PET-MAD-S 1.6 (machine-learned potential) gives neutral antisite Si on the Ge sublattice (next to 4 Ge, 5 Pd and 1 Zr) in ZrPd3Ge3Si (Pm) (32-atom supercell, referenced to the pure elements) (remark: doubtful: it relaxed to a cell whose proportions differ from the given one's by over 8%) a defect formation enthalpy ΔHf of -0.1 eV.
HSE06 hybrid DFT gives a neutral Ti monovacancy (site 1 of 4) in Ti4WAl2C3 (R3m) (40-atom supercell, referenced to the pure elements) (remark: doubtful: it includes the strain energy of another functional's geometry) a defect formation enthalpy ΔHf of 6.9 eV.
vdW-DF-cx predicts that a neutral native Ag interstitial in AgSnBi (R-3m) (24-atom supercell, referenced to the pure elements) (remark: doubtful: it includes the strain energy of another functional's geometry) has a defect formation enthalpy ΔHf of -0.3 eV.
rVV10 gives a neutral Se-on-S antisite in TaW3S2Se6 (P-6m2) (48-atom cell, from the pure elements) a defect formation enthalpy ΔHf of 0.5 eV.
HSE06 hybrid DFT predicts that a neutral Se monovacancy (site 5 of 8) in ordered Sn0.125Ge0.875Se (Pm) (32-atom supercell, referenced to the pure elements) (remark: doubtful: it includes the strain energy of another functional's geometry) has a defect formation enthalpy ΔHf of 2.3 eV.
r²SCAN+SOC gives neutral antisite Y on the Bi sublattice (site 2 of 4) in Y4Rh3Bi8 (P-4m2) (30-atom supercell, referenced to the pure elements) (remark: doubtful: it includes the strain energy of another functional's geometry) a defect formation enthalpy ΔHf of -0.3 eV.
r2SCAN meta-GGA predicts that neutral antisite Cd on the As sublattice in Cd2Sn2AsSb3 (C2) (32-atom supercell, referenced to the pure elements) has a defect formation enthalpy ΔHf of 1.4 eV.
PET-MAD-S 1.6 (machine-learned potential) gives a neutral Sc vacancy in ScHfMo4 (F-43m) (24-atom cell, from the pure elements) a defect formation enthalpy ΔHf of 4.1 eV.